Calculated properties

r²SCAN+rVV10 predicts that MoO2Cl2 adsorbed on clean platinum (111) surface (1.07 nm² cell) (remark: its electronic state is in doubt; the adsorbed molecule has a nearly broken bond) has a shortest Mo–Pt distance between the molecule and the surface (Mo in the molecule, Pt in the surface) of 2.48 angstrom, a shortest Cl–Pt distance between the molecule and the surface (Cl in the molecule, Pt in the surface) of 2.33 angstrom, a shortest O–Pt distance between the molecule and the surface (O in the molecule, Pt in the surface) of 2.10 angstrom, a largest relative Mo–Cl bond length change (elongation) in the adsorbed molecule of 22 % and a q_Bader of the adsorbed molecule of -0.21 e.